transition-state theory on r2SCAN+rVV10 gives the reaction O-H* + MoCl5 → O-MoCl4* + HCl (with that O pulled off the surface) on hydroxylated monoclinic HfO2(-111) surface with 2.3 terminal and 2.3 bridging OH groups per nm² (lateral cell area 1.31 nm², under 10 Pa of gas) (remark: this method missed its lab check on sticking probabilities; a lower path may exist; includes a rearrangement of the surface; other bonds change too; with estimated vibrations) a log10 of the net rate per site in s⁻¹, ignoring competing reactions (150 °C) of -0.9, a log10 of the net rate per site in s⁻¹, ignoring competing reactions (250 °C) of 1.8, a log10 of the net rate per site in s⁻¹, ignoring competing reactions (350 °C) of 3.5 and a log10 of the net rate per site in s⁻¹, ignoring competing reactions (450 °C) of 4.0.